DFT results

When cubic BAs in F-43m is calculated with revPBE+D3, the long-wavelength transverse optical (TO) phonon frequency is 710 cm^-1. Experimentally, BAs (F-43m) has a zone-centre TO phonon of 695 cm⁻¹ (zinc blende, Raman scattering). We ran revPBE on Nb3Au in Pm-3n and found that its ΔE_f is -0.1 eV per atom.